Relaxed structures from a DFT study of these cases:
- the C-O pair (interstitial C and interstitial O) in Co (Fm-3m); 108-site supercell
- interstitial C in Co (Fm-3m); 108-site supercell
- interstitial O in Co (Fm-3m); 108-site supercell

They can include metastable forms, forms that only their symmetry keeps from distorting, and reference structures, such as a clean host or a free molecule. Many lattices were held, and may come from another functional. Learned potentials proposed many of the starting structures, and made any amorphous part.

A supercell with interstitial C and interstitial O (1 C, 108 Co and 1 O atoms, net moment 191.2 μB), relaxed in r2SCAN:
110
Lattice="0 -10.5386 0 -10.5386 0 0 0 0 -10.5386" pbc="T T T"
Co -7.137 -1.756 -8.974
Co -8.818 -10.503 -8.806
Co -1.745 -10.516 -8.787
Co -5.256 -10.43 -8.796
Co -7.032 -8.758 -8.802
Co -3.498 -8.768 -8.786
Co -0.007 -8.763 -8.787
Co -8.795 -7.026 -8.791
Co -5.26 -7.026 -8.791
Co -1.752 -7.026 -8.788
Co -7.032 -5.294 -8.802
Co -3.498 -5.283 -8.786
Co -0.007 -5.288 -8.787
Co -5.256 -3.621 -8.796
Co -8.818 -3.548 -8.806
Co -1.745 -3.535 -8.787
C -5.223 -1.756 -8.829
Co -3.377 -1.756 -8.787
Co -0.025 -1.756 -8.805
Co -3.48 -10.499 -7.004
Co -0.019 -10.513 -7.024
Co -7.034 -10.362 -7.018
Co -8.804 -8.762 -7.025
Co -5.249 -8.758 -7.02
Co -1.752 -8.764 -7.021
Co -7.027 -7.026 -7.025
Co -3.498 -7.026 -7.023
Co -0.009 -7.026 -7.019
Co -8.804 -5.29 -7.025
Co -5.249 -5.294 -7.02
Co -1.752 -5.287 -7.021
Co -7.034 -3.689 -7.018
Co -3.48 -3.552 -7.004
Co -0.019 -3.538 -7.024
Co -8.959 -1.756 -7.036
O -7.049 -1.756 -7.002
Co -1.743 -1.756 -7.003
Co -5.077 -1.756 -6.915
Co -1.75 -10.524 -5.255
Co -3.502 -8.769 -5.258
Co -0.004 -8.773 -5.262
Co -8.79 -7.026 -5.261
Co -5.261 -7.026 -5.256
Co -1.752 -7.026 -5.258
Co -3.502 -5.283 -5.258
Co -0.004 -5.278 -5.262
Co -1.75 -3.528 -5.255
Co -8.804 -10.517 -5.247
Co -5.245 -10.503 -5.234
Co -7.027 -8.762 -5.248
Co -7.027 -5.29 -5.248
Co -8.804 -3.534 -5.247
Co -5.245 -3.548 -5.234
Co -3.467 -1.756 -5.216
Co -0.014 -1.756 -5.243
Co -7.016 -1.756 -5.092
Co -7.028 -10.513 -3.494
Co -3.502 -10.524 -3.501
Co -0.006 -10.526 -3.507
Co -8.79 -8.773 -3.509
Co -5.264 -8.763 -3.506
Co -1.754 -8.773 -3.507
Co -7.033 -7.026 -3.504
Co -3.503 -7.026 -3.506
Co -0.005 -7.026 -3.508
Co -8.79 -5.278 -3.509
Co -5.264 -5.288 -3.506
Co -1.754 -5.278 -3.507
Co -7.028 -3.538 -3.494
Co -3.502 -3.527 -3.501
Co -0.006 -3.525 -3.507
Co -8.808 -1.756 -3.499
Co -5.246 -1.756 -3.488
Co -1.745 -1.756 -3.499
Co -8.796 -10.524 -1.763
Co -5.264 -10.516 -1.768
Co -1.753 -10.527 -1.76
Co -7.03 -8.764 -1.761
Co -3.507 -8.773 -1.756
Co -0.006 -8.773 -1.759
Co -8.793 -7.026 -1.761
Co -5.264 -7.026 -1.761
Co -1.756 -7.026 -1.756
Co -7.03 -5.287 -1.761
Co -3.507 -5.278 -1.756
Co -0.006 -5.278 -1.759
Co -8.796 -3.528 -1.763
Co -5.264 -3.535 -1.768
Co -1.753 -3.524 -1.76
Co -7.048 -1.756 -1.77
Co -3.49 -1.756 -1.767
Co -0.014 -1.756 -1.768
Co -5.264 -1.756 -0.136
Co -7.047 -10.499 -0.033
Co -3.49 -10.518 -0.023
Co -0.012 -10.524 -0.01
Co -8.794 -8.769 -0.01
Co -5.265 -8.768 -0.014
Co -1.756 -8.773 -0.006
Co -7.029 -7.026 -0.015
Co -3.508 -7.026 -0.005
Co -0.007 -7.026 -0.009
Co -8.794 -5.283 -0.01
Co -5.265 -5.283 -0.014
Co -1.756 -5.278 -0.006
Co -7.047 -3.552 -0.033
Co -3.49 -3.533 -0.023
Co -0.012 -3.527 -0.01
Co -8.835 -1.756 -0.045
Co -1.746 -1.756 -0.023

A supercell with interstitial C and interstitial O (1 C, 108 Co and 1 O atoms, net moment 190.3 μB), relaxed in r2SCAN:
110
Lattice="0 -10.5386 0 -10.5386 0 0 0 0 -10.5386" pbc="T T T"
Co -8.807 -10.532 -8.782
Co -1.731 -10.532 -8.782
Co -5.269 -10.37 -8.782
Co -7.077 -8.788 -8.782
Co -3.462 -8.788 -8.782
Co 0 -8.786 -8.782
Co -5.269 -7.257 -8.782
Co -8.809 -7.041 -8.782
Co -1.73 -7.041 -8.782
O -5.269 -5.352 -8.782
Co -7.197 -5.27 -8.782
Co -3.341 -5.27 -8.782
Co 0 -5.276 -8.782
Co -8.808 -3.503 -8.782
Co -5.269 -3.478 -8.782
Co -1.731 -3.503 -8.782
Co -7.138 -1.743 -8.782
C -5.269 -1.655 -8.782
Co -3.401 -1.743 -8.782
Co 0 -1.742 -8.782
Co -7.052 -10.522 -7
Co -3.487 -10.522 -7
Co 0 -10.537 -7.014
Co -8.796 -8.786 -7.015
Co -5.269 -8.788 -6.975
Co -1.743 -8.786 -7.015
Co -7.052 -7.051 -6.999
Co -3.486 -7.051 -6.999
Co 0 -7.033 -7.012
Co -8.802 -5.271 -7.004
Co -1.737 -5.271 -7.004
Co -7.065 -3.503 -6.987
Co -3.474 -3.503 -6.987
Co 0 -3.508 -7.016
Co -8.799 -1.75 -7.011
Co -1.739 -1.75 -7.011
Co -5.269 -5.27 -6.854
Co -5.269 -1.743 -6.914
Co -7.037 -8.786 -5.256
Co -3.502 -8.786 -5.256
Co 0 -8.785 -5.26
Co -8.792 -7.031 -5.26
Co -1.747 -7.031 -5.26
Co 0 -5.271 -5.256
Co -8.792 -3.51 -5.259
Co -1.746 -3.51 -5.259
Co -7.04 -1.75 -5.252
Co -3.498 -1.75 -5.252
Co 0 -1.754 -5.258
Co -8.791 0.001 -5.261
Co -1.748 0.001 -5.261
Co -5.269 -10.532 -5.244
Co -5.269 -7.041 -5.243
Co -7.048 -5.271 -5.25
Co -3.491 -5.271 -5.25
Co -5.269 -3.503 -5.243
Co -7.037 -10.537 -3.513
Co -3.501 -10.537 -3.513
Co 0 -10.536 -3.513
Co -8.791 -8.785 -3.513
Co -5.269 -8.786 -3.513
Co -1.747 -8.785 -3.513
Co -7.039 -7.033 -3.513
Co -3.499 -7.033 -3.513
Co 0 -7.031 -3.513
Co -8.795 -5.271 -3.513
Co -5.269 -5.276 -3.513
Co -1.743 -5.271 -3.513
Co -7.036 -3.508 -3.513
Co -3.503 -3.508 -3.513
Co 0 -3.511 -3.513
Co -8.794 -1.754 -3.513
Co -1.745 -1.754 -3.513
Co -5.269 -1.742 -3.513
Co -5.269 -10.532 -1.782
Co -7.037 -8.786 -1.77
Co -3.502 -8.786 -1.77
Co 0 -8.785 -1.765
Co -8.792 -7.031 -1.766
Co -5.269 -7.041 -1.783
Co -1.747 -7.031 -1.766
Co -7.048 -5.271 -1.776
Co -3.491 -5.271 -1.776
Co 0 -5.271 -1.77
Co -8.792 -3.51 -1.766
Co -5.269 -3.503 -1.782
Co -1.746 -3.51 -1.766
Co -7.04 -1.75 -1.773
Co -3.498 -1.75 -1.773
Co 0 -1.754 -1.768
Co -8.791 0.001 -1.765
Co -1.748 0.001 -1.765
Co -5.269 -5.27 -0.171
Co -5.269 -8.788 -0.051
Co -5.269 -1.743 -0.112
Co -7.052 -10.522 -0.026
Co -3.487 -10.522 -0.026
Co 0 -10.537 -0.012
Co -8.796 -8.786 -0.011
Co -1.743 -8.786 -0.011
Co -7.052 -7.051 -0.026
Co -3.486 -7.051 -0.026
Co 0 -7.033 -0.013
Co -8.802 -5.271 -0.022
Co -1.737 -5.271 -0.022
Co -7.065 -3.503 -0.039
Co -3.474 -3.503 -0.039
Co 0 -3.508 -0.01
Co -8.799 -1.75 -0.015
Co -1.739 -1.75 -0.015

A supercell with interstitial C and interstitial O (1 C, 108 Co and 1 O atoms, net moment 191.3 μB), relaxed in r2SCAN:
110
Lattice="0 -10.5386 0 -10.5386 0 0 0 0 -10.5386" pbc="T T T"
Co -3.504 -8.772 -8.956
Co -8.793 -10.536 -8.792
Co -5.302 -10.442 -8.815
Co -10.521 -8.774 -8.804
Co -7.058 -8.768 -8.803
Co -8.791 -7.018 -8.791
Co -5.292 -7.003 -8.805
Co -1.726 -7.003 -8.804
Co -10.53 -5.271 -8.788
Co -7.043 -5.276 -8.788
Co -3.501 -5.261 -8.802
Co -5.28 -3.622 -8.793
Co -8.792 -3.525 -8.79
Co -1.736 -3.523 -8.79
Co -10.531 -1.765 -8.791
Co -7.135 -1.763 -8.785
C -5.27 -1.759 -8.783
Co -3.403 -1.773 -8.799
Co -1.722 -0.014 -8.807
Co -8.786 -8.778 -7.023
Co -5.443 -8.772 -7.017
O -3.513 -8.778 -7.026
Co -1.587 -8.784 -7.027
Co -10.52 -7.005 -7.02
Co -7.046 -7.004 -7.021
Co -3.507 -6.852 -7.02
Co -8.784 -5.261 -7.022
Co -5.289 -5.261 -7.014
Co -1.73 -5.254 -7.022
Co -10.523 -3.518 -7.023
Co -7.052 -3.529 -7.009
Co -3.493 -3.529 -7.006
Co -8.792 -1.771 -7.017
Co -1.72 -1.776 -7.016
Co -3.484 -0.162 -6.997
Co -10.519 -0.02 -7.024
Co -7.062 -0.001 -7.01
Co -5.287 -1.773 -6.916
Co -8.784 -7.016 -5.259
Co -10.532 -5.264 -5.261
Co -7.034 -5.265 -5.258
Co -8.785 -3.516 -5.258
Co -1.744 -3.515 -5.257
Co -10.531 -1.764 -5.254
Co -7.045 -1.763 -5.253
Co -8.787 -0.005 -5.259
Co -10.522 -8.779 -5.249
Co -7.047 -8.778 -5.244
Co -5.291 -7.003 -5.238
Co -1.733 -7.003 -5.246
Co -3.509 -5.254 -5.243
Co -5.277 -3.523 -5.249
Co -3.503 -1.776 -5.233
Co -5.294 -0.014 -5.235
Co -1.73 -0.022 -5.242
Co -3.514 -8.784 -5.1
Co -10.532 -10.537 -3.506
Co -8.786 -8.778 -3.502
Co -5.291 -8.774 -3.495
Co -1.736 -8.779 -3.497
Co -10.533 -7.018 -3.507
Co -7.039 -7.018 -3.506
Co -3.507 -7.005 -3.495
Co -8.785 -5.265 -3.508
Co -5.275 -5.271 -3.504
Co -1.748 -5.264 -3.506
Co -10.534 -3.519 -3.508
Co -7.035 -3.516 -3.507
Co -3.51 -3.518 -3.498
Co -8.791 -1.761 -3.508
Co -5.278 -1.765 -3.505
Co -1.741 -1.764 -3.505
Co -7.039 -0.003 -3.506
Co -3.511 -0.02 -3.494
Co -5.28 -10.536 -1.767
Co -10.528 -8.778 -1.761
Co -7.043 -8.779 -1.761
Co -3.51 -8.778 -1.76
Co -8.786 -7.017 -1.76
Co -5.278 -7.018 -1.765
Co -1.746 -7.016 -1.759
Co -10.533 -5.265 -1.759
Co -7.034 -5.268 -1.759
Co -3.51 -5.261 -1.758
Co -8.785 -3.515 -1.76
Co -5.277 -3.525 -1.766
Co -1.745 -3.516 -1.759
Co -10.534 -1.761 -1.765
Co -7.04 -1.762 -1.765
Co -3.504 -1.771 -1.766
Co -8.787 -0.005 -1.762
Co -1.746 -0.005 -1.761
Co -5.272 -1.763 -0.11
Co -7.05 -10.526 -0.025
Co -8.787 -8.779 -0.017
Co -5.29 -8.768 -0.032
Co -1.731 -8.778 -0.021
Co -10.531 -7.018 -0.013
Co -7.037 -7.02 -0.011
Co -3.508 -7.004 -0.02
Co -8.785 -5.268 -0.008
Co -5.275 -5.276 -0.017
Co -1.745 -5.265 -0.008
Co -10.532 -3.516 -0.009
Co -7.046 -3.531 -0.02
Co -3.496 -3.529 -0.026
Co -8.791 -1.762 -0.014
Co -1.74 -1.763 -0.02
Co -10.531 -0.003 -0.013
Co -3.497 -0.001 -0.036

A supercell with interstitial C and interstitial O (1 C, 108 Co and 1 O atoms, net moment 190.6 μB), relaxed in r2SCAN:
110
Lattice="0 -10.5386 0 -10.5386 0 0 0 0 -10.5386" pbc="T T T"
Co -7.189 -1.579 -8.985
Co -5.122 -3.659 -8.929
Co -8.84 -10.496 -8.804
Co -5.241 -10.508 -8.814
Co -1.747 -10.533 -8.799
Co -7.031 -8.764 -8.801
Co -3.501 -8.773 -8.792
Co -0.016 -8.768 -8.791
Co -8.796 -7.028 -8.793
Co -5.265 -7.018 -8.788
Co -1.75 -7.034 -8.79
Co -7.046 -5.292 -8.807
Co -3.479 -5.304 -8.788
Co -0.01 -5.278 -8.793
Co -8.809 -3.533 -8.802
Co -1.758 -3.52 -8.789
Co 0 -1.759 -8.792
Co -3.481 -1.74 -8.805
O -6.188 -2.613 -7.883
Co -7.042 -10.508 -7.13
Co -3.453 -10.491 -7.03
Co -0.009 -10.533 -7.033
Co -8.804 -8.758 -7.039
Co -5.251 -8.762 -7.043
Co -1.741 -8.768 -7.024
Co -7.03 -7.013 -7.031
Co -3.501 -7.03 -7.023
Co -0.017 -7.038 -7.024
Co -8.837 -5.321 -7.023
Co -5.248 -5.299 -7.006
Co -1.75 -5.28 -7.028
Co -3.481 -3.535 -7.009
Co 0 -3.523 -7.029
Co -8.82 -1.762 -7.031
Co -1.752 -1.756 -7.025
Co -5.051 -1.614 -6.883
Co -7.189 -3.715 -6.848
Co -8.883 -10.537 -5.268
Co -1.74 -10.527 -5.258
Co -3.488 -8.763 -5.257
Co -0.01 -8.771 -5.262
Co -7.025 -8.67 -5.257
Co -8.803 -7.029 -5.256
Co -5.25 -7.023 -5.259
Co -1.753 -7.022 -5.261
Co -3.493 -5.278 -5.262
Co -0.018 -5.284 -5.258
Co -1.747 -3.529 -5.264
Co -0.009 -1.763 -5.264
C -7.023 -0.002 -5.271
Co -5.154 -10.509 -5.24
Co -7.03 -5.326 -5.212
Co -8.84 -3.535 -5.226
Co -5.241 -3.545 -5.238
Co -7.042 -1.861 -5.238
Co -3.453 -1.76 -5.221
Co -3.488 -10.526 -3.493
Co -0.01 -10.531 -3.502
Co -8.804 -8.763 -3.493
Co -5.248 -8.754 -3.484
Co -1.752 -8.775 -3.506
Co -7.031 -7.026 -3.483
Co -3.504 -7.024 -3.505
Co -0.009 -7.027 -3.506
Co -8.801 -5.282 -3.498
Co -5.259 -5.276 -3.5
Co -1.756 -5.277 -3.504
Co -7.031 -3.532 -3.495
Co -3.501 -3.523 -3.504
Co -0.016 -3.522 -3.499
Co -8.804 -1.769 -3.489
Co -5.251 -1.773 -3.493
Co -1.741 -1.755 -3.499
Co -7.025 -10.526 -3.401
Co -8.803 -10.525 -1.76
Co -5.25 -10.528 -1.754
Co -1.753 -10.53 -1.753
Co -7.031 -8.753 -1.757
Co -3.504 -8.775 -1.755
Co -0.009 -8.775 -1.758
Co -8.797 -7.023 -1.754
Co -5.263 -7.03 -1.76
Co -1.757 -7.027 -1.758
Co -7.034 -5.275 -1.75
Co -3.504 -5.278 -1.761
Co -0.011 -5.277 -1.757
Co -8.796 -3.524 -1.759
Co -1.75 -3.521 -1.765
Co -3.501 -1.753 -1.76
Co -0.017 -1.754 -1.769
Co -5.265 -3.518 -1.749
Co -7.03 -1.762 -1.744
Co -7.03 -10.481 -0.057
Co -8.837 -1.754 -0.052
Co -3.493 -10.531 -0.009
Co -0.018 -10.527 -0.015
Co -8.801 -8.767 -0.013
Co -5.259 -8.769 -0.007
Co -1.756 -8.773 -0.008
Co -7.034 -7.02 -0.006
Co -3.504 -7.03 -0.009
Co -0.011 -7.027 -0.008
Co -8.8 -5.277 -0.008
Co -5.262 -5.302 -0.033
Co -1.755 -5.28 -0.011
Co -7.046 -3.538 -0.023
Co -3.479 -3.518 -0.035
Co -0.01 -3.524 -0.008
Co -1.75 -1.759 -0.011
Co -5.248 -1.737 -0.029

A supercell with interstitial C and interstitial O (1 C, 108 Co and 1 O atoms, net moment 190.2 μB), relaxed in r2SCAN:
110
Lattice="0 -10.5386 0 -10.5386 0 0 0 0 -10.5386" pbc="T T T"
C -5.258 -1.768 -8.857
Co -8.856 -10.527 -8.843
Co -1.74 -10.524 -8.79
Co -5.265 -10.433 -8.795
Co -3.496 -8.766 -8.791
Co -0.014 -8.757 -8.799
Co -7.038 -8.708 -8.843
Co -8.807 -7.011 -8.799
Co -5.26 -7.015 -8.792
Co -1.752 -7.017 -8.79
Co -7.04 -5.286 -8.79
Co -3.498 -5.278 -8.788
Co -0.008 -5.274 -8.79
Co -5.272 -3.634 -8.791
Co -8.799 -3.53 -8.791
Co -1.748 -3.528 -8.788
Co -7.131 -1.761 -8.795
Co -3.392 -1.754 -8.791
Co -0.011 -1.765 -8.792
Co -7.235 -10.33 -7.233
Co -10.536 -10.533 -7.027
Co -3.464 -10.506 -7.031
Co -1.746 -8.769 -7.032
Co -8.843 -8.721 -7.034
Co -5.25 -8.743 -7.037
Co -7.032 -7.028 -7.027
Co -3.502 -7.017 -7.029
Co -0.019 -7.007 -7.028
Co -8.796 -5.28 -7.032
Co -5.266 -5.278 -7.014
Co -1.749 -5.277 -7.026
Co -7.058 -3.562 -7.031
Co -3.466 -3.559 -7.003
Co -0.008 -3.524 -7.029
Co -5.148 -1.878 -7.02
Co -8.822 -1.775 -7.037
Co -1.748 -1.76 -7.014
O -6.242 -0.784 -6.089
Co -8.807 -10.524 -5.253
Co -1.751 -10.53 -5.262
Co -7.041 -8.757 -5.253
Co -0.004 -8.774 -5.264
Co -3.458 -8.726 -5.263
Co -8.791 -7.022 -5.264
Co -5.265 -7.029 -5.259
Co -1.74 -7.014 -5.262
Co -7.034 -5.275 -5.262
Co -3.501 -5.282 -5.255
Co -0.012 -5.286 -5.262
Co -8.838 -3.567 -5.263
Co -1.744 -3.525 -5.255
Co -10.535 -1.761 -5.259
Co -5.25 -3.562 -5.231
Co -3.463 -1.775 -5.231
Co -5.061 -10.378 -5.098
Co -7.187 -1.964 -5.098
Co -7.041 -10.523 -3.494
Co -3.449 -10.531 -3.457
Co -0.001 -10.531 -3.508
Co -8.787 -8.777 -3.509
Co -1.738 -8.768 -3.5
Co -5.256 -8.733 -3.478
Co -7.034 -7.024 -3.508
Co -3.49 -7.018 -3.498
Co 0 -7.025 -3.507
Co -8.796 -5.287 -3.5
Co -5.26 -5.292 -3.503
Co -1.75 -5.276 -3.501
Co -7.033 -3.576 -3.457
Co -3.499 -3.527 -3.503
Co -0.008 -3.535 -3.498
Co -8.832 -1.77 -3.478
Co -5.249 -1.777 -3.48
Co -1.733 -1.766 -3.503
Co -8.791 -10.534 -1.758
Co -5.264 -10.521 -1.78
Co -7.03 -8.774 -1.758
Co 0 -8.774 -1.757
Co -8.79 -7.026 -1.757
Co -5.261 -7.016 -1.75
Co -1.748 -7.022 -1.752
Co -3.502 -5.276 -1.753
Co -0.004 -5.277 -1.752
Co -5.261 -3.539 -1.767
Co -1.75 -3.524 -1.753
Co -7.044 -1.762 -1.78
Co -3.487 -1.765 -1.767
Co -0.01 -1.765 -1.75
Co -1.736 -10.531 -1.746
Co -3.494 -8.766 -1.748
Co -7.033 -5.29 -1.746
Co -8.798 -3.531 -1.748
Co -5.265 -1.761 -0.152
Co -7.045 -10.519 -0.021
Co -3.488 -10.52 -0.025
Co -0.014 -10.533 -0.021
Co -8.798 -8.767 -0.018
Co -5.261 -8.766 -0.017
Co -1.752 -8.77 -0.005
Co -7.031 -7.012 -0.021
Co -3.505 -7.019 -0.003
Co -0.006 -7.02 -0.009
Co -8.794 -5.274 -0.005
Co -5.264 -5.282 -0.015
Co -1.754 -5.272 -0.002
Co -7.044 -3.537 -0.025
Co -3.49 -3.535 -0.023
Co -0.006 -3.521 -0.003
Co -8.798 -1.765 -0.017
Co -1.744 -1.762 -0.015
